Computed values

Compound  Space group  System  Functional  Largest lasting moment of a d shell in the paramagnet [μB]  Largest instantaneous moment of a d shell [μB]
ScVFe$_4$  F-43m  -  PBEsol+DMFT  1.058  2.216
Cr$_2$Rh$_3$Zn(101) slab  P4/mmm  5.7 Å film  PBEsol+DMFT  4.264  4.367
Mn3Fe4  C2/m  (100) surface, 8.0 Å film  PBEsol+DMFT  3.376  3.573
LiTi$_3$O$_6$  R3  neutral missing Ti atom (site 3 of 3), 40-atom cell  PBEsol+DMFT  0.060  1.182